formula, space group, case, theory, result
SrAgVTe3, "P21/m, no. 11", "(010)-oriented surface, 6.3 Å slab", PBEsol+DMFT, largest long-lived d-shell local moment in the paramagnetic state 2.579 Bohr magnetons; maximum equal-time d-shell moment 2.892 Bohr magnetons
Mg2Pd8Zn, "Cmmm, no. 65", -, PBEsol+DMFT, largest long-lived d-shell local moment in the paramagnetic state 0.047 Bohr magnetons; maximum equal-time d-shell moment 0.521 Bohr magnetons
FeNiAu2, "P4mm, no. 99", "neutral missing Ni atom, 32-atom supercell", PBEsol+DMFT, largest long-lived d-shell local moment in the paramagnetic state 2.655 Bohr magnetons; maximum equal-time d-shell moment 2.819 Bohr magnetons
VS2N3Cl2, "P-1, no. 2", -, PBEsol+DMFT, largest long-lived d-shell local moment in the paramagnetic state 0.026 Bohr magnetons; maximum equal-time d-shell moment 1.585 Bohr magnetons
Mn2CoGe, F-43m, "Ta substituting for Co, 1 in 8", PBEsol+DMFT, largest long-lived d-shell local moment in the paramagnetic state 3.348 Bohr magnetons; maximum equal-time d-shell moment 3.543 Bohr magnetons
CaNi5, P6/mmm, -, PBEsol+DMFT, largest long-lived d-shell local moment in the paramagnetic state 0.334 Bohr magnetons; maximum equal-time d-shell moment 1.014 Bohr magnetons
Cr2TiO4, Fddd, "neutral O interstitial, 28-atom cell", PBEsol+DMFT, largest long-lived d-shell local moment in the paramagnetic state 3.840 Bohr magnetons; maximum equal-time d-shell moment 3.908 Bohr magnetons
W4MoSi10, "C2/m, no. 12", -, PBEsol+DMFT, largest long-lived d-shell local moment in the paramagnetic state 0.000 Bohr magnetons; maximum equal-time d-shell moment 1.664 Bohr magnetons; quasiparticle mass enhancement 1.009
WTiC2, P31m, -, PBEsol+DMFT, largest long-lived d-shell local moment in the paramagnetic state 0.120 Bohr magnetons; maximum equal-time d-shell moment 1.525 Bohr magnetons
TaRh, -, "(001) film, about 11 Å thick ({0001} on the underlying hexagonal axes), with Co for the outermost Rh", PBEsol+DMFT, largest long-lived d-shell local moment in the paramagnetic state 0.264 Bohr magnetons; maximum equal-time d-shell moment 1.498 Bohr magnetons; quasiparticle mass enhancement 1.161
Z-phase NbCrN, -, -, PBEsol+DMFT, largest long-lived d-shell local moment in the paramagnetic state 0.121 Bohr magnetons; maximum equal-time d-shell moment 1.913 Bohr magnetons
YScMn2CSi2, Cm, "(010) surface, 5.5 Å film", PBEsol+DMFT, largest long-lived d-shell local moment in the paramagnetic state 2.596 Bohr magnetons; maximum equal-time d-shell moment 2.998 Bohr magnetons